At the LDA level, the (100) surface of FeCoNi in Imm2 (6.0 Å film) shows a mean distance to the nearest neighbour of 2.335 Å, a distance between the film's outermost nuclei of 4.677 Å and a shortest distance between two atoms of 2.288 Å.
According to PBE, the (100) surface of β-Sn in I41/amd (14.8 Å film) has a density of states within about 0.2 eV of the Fermi level of 0.578 states/eV per atom.
At the PBEsol level, a L12 Ni3Pt(111) slab (8.3 Å film) shows a theoretical band gap of 0.00 eV.
According to PBEsol, a neutral B interstitial in LaYCu2Sb4 in P4mm (32-atom cell) has a density of states within about 0.4 eV of the Fermi level of 0.262 states/eV per atom.
At the LDA level, a CdZn2Te3(11-20) slab in #156 (6.5 Å film) shows an ionization energy of 5.39 eV.
According to PBEsol+D3(BJ), a Sb substitutional in Te in #152 (1 in 27) (remark: doubtful: it includes the strain energy of another functional's geometry) has a substitution energy of -0.28 eV.
According to r2SCAN, a neutral C vacancy defect (next to 1 Nb and 3 Si) in NbSiC2 in #160 (28-atom cell) has a mean outward shift of the defect site's first shell of neighbours of -0.074 Å and a largest shift of a host atom of 0.366 Å.
According to PBE, Ta3SeS3 in Cm has a density of states within about 0.4 eV of the Fermi level of 0.443 states/eV per atom.
According to r2SCAN, TiGe2O6 in #15 has a mean distance from Ti to its 6 nearest neighbours of 1.982 Å.
At the rSCAN level, a diamond-cubic Ge(110) slab in #227 (6.0 Å film, hydrogen-capped) shows an ionization energy of 4.80 eV.
According to SevenNet-0+D3(BJ) (machine-learned potential), ordered Ga0.2Al0.8P0.6Sb0.4 in #160 has an energy of formation of -0.30 eV/atom.
At the PBE level, a neutral B vacancy defect (site 2 of 2) in AlB5N6 in #157 (36-atom cell) shows a mean outward shift of the defect site's first shell of neighbours of 0.131 Å and a largest shift of a host atom of 0.178 Å.
At the r2SCAN level, a (0001)-oriented slab of WSi2 (about 9 Å thick, with As for the outermost Si) shows a density of states within about 0.2 eV of the Fermi level of 0.562 states/eV per atom.
At the r2SCAN level, a NiMn(10-10) slab in #166 (7.7 Å film) (remark: doubtful) shows a surface energy of 3.06 J/m2.
At the PBEsol level, a (001)-oriented slab of Sr2FeO4 (about 12 Å thick (on the ordered crystal's own axes), with Pb for the outermost Sr) shows a net moment of 0.47 μB/atom.
According to SevenNet-0 (machine-learned potential), a TiNbRu2(110) slab in #123 (8.7 Å film) has a surface energy of 1.38 J/m2.